First-principles data

SrBi2S4 (R-3m); rev-vdW-DF2; bulk modulus B 37 GPa
rhombohedral AuCo8Hf3 (R3m, no. 160); MACE-MPA-0 (machine-learned potential); bulk modulus B 180 GPa
TaW7 (I4/mmm); r2SCAN; bulk modulus B 305 GPa
SrLaCd2Si2 (Pmma); SevenNet-l3i5 (machine-learned potential); bulk modulus B 45 GPa
monoclinic CoMnNi2Pd2 (P2/m, no. 10); r2SCAN; bulk modulus B 171 GPa
monoclinic CdPb2S2Se (C2, no. 5); PET-MAD-S 1.6 (machine-learned potential); bulk modulus B 57 GPa
Ba2CaS3 (P-3m1); SevenNet-0 (machine-learned potential); bulk modulus B 45 GPa
Hf2VCr2N5 (R3m); SevenNet-l3i5 (machine-learned potential); bulk modulus B 226 GPa
monoclinic CuNi3Ru4 (P2/m, no. 10); r2SCAN; bulk modulus B 260 GPa
tetragonal AuC4CuRb2 (P4/mmm, no. 123); BEEF-vdW; bulk modulus B 29 GPa
Ba2Ca2Cu4BiSb3 (Cm); PET-MAD-S 1.6 (machine-learned potential); bulk modulus B 49 GPa
Zn2SnTe3 (P-3m1); r2SCAN; bulk modulus B 55 GPa
monoclinic AgAlCu4 (C2/m, no. 12); PET-OMAD-S (machine-learned potential); bulk modulus B 136 GPa
hexagonal Cd4GaN2Zn (P-6m2, no. 187), at the lattice parameters of Co4ZnGaN2; r2SCAN; bulk modulus B 598 GPa
Ti5Co4Pt (P4/mmm); EAM (force field) (remark: doubtful: it relaxed to a cell whose proportions differ from the given one's by over 8%); bulk modulus B 144 GPa
rhombohedral CoGePtSi3 (R3m, no. 160); HSE06; bulk modulus B 169 GPa